With B3LYP-D4/C-PCM, we obtain for the aqueous cleavage of the Si-H bond of SiH(NH2)2-H (a cluster model of hydrogen-rich nitride or polysilazane) by water (associative pathway in pure water, 3 extra explicit H2O) (remark: this method missed its lab check; another path, with a much lower barrier, may be taken instead) a free energy difference at 25 °C between the two points that fix the ωB97M-V barrier (upper minus lower) of 67.8 kJ/mol.

With B3LYP-D4/C-PCM, we obtain for SiH(OSiH3)(SiH3)-SiH3 as a cluster model of native oxide on Si, Si-Si bond oxidized by H2O2(aq) with NH3(aq) (+3 explicit H2O, [preassociated etchant] = 1 M, stepwise oxidation) (remark: this method missed its lab check) a free energy difference at 25 °C between the two points that fix the ωB97M-V barrier (upper minus lower) of 51.1 kJ/mol.

Calculations on neutral aqueous hydrolysis of Si(GeH3)(OH)2–GeH3 (a cluster mimicking SiGe) at the Si–Ge bond (microsolvated with 1 extra H2O, in neat H2O, adduct-free direct route) with B3LYP-D4/C-PCM (remark: this method missed its lab check; ωB97M-V's barriers for Ge and SiGe are far above those from measured etch rates) yield a free energy difference at 25 °C between the two points that fix the ωB97M-V barrier (upper minus lower) of 100.9 kJ/mol.

With B3LYP-D4/C-PCM, we obtain for the aqueous cleavage of the Si-O bond of Si(OH)2-O in the ring Si(OH)2O(SiH2O)3 (a cluster model of SiO2) by HO2⁻ (keeping its O-O bond) (3 further explicit waters, etchant at 1 mol/L, associative path) (remark: this method missed its lab check) a free energy difference at 25 °C between the two points that fix the ωB97M-V barrier (upper minus lower) of 75.3 kJ/mol.

Calculations on NH4⁺-assisted Ti–O cleavage by aqueous HF2⁻ in the Ti(OH)3-OTi(OH)3 model of TiO2 (extra explicit H2O: 3, etchant: 1 mol/L, preassociated, pathway: metal binds incoming ligand first) with B3LYP-D4/C-PCM (remark: this method missed its lab check; B3LYP-D4 and ωB97M-V disagree, so the saddle may be misplaced; the metal has fewer neighbors than in many solids, so may react far more easily than its film; the metal may hold too few waters; ωB97M-V's barriers on metals are below measured ones; forms with a further bridge, which can be much lower, were left out) yield a free energy difference at 25 °C between the two points that fix the ωB97M-V barrier (upper minus lower) of 8.1 kJ/mol.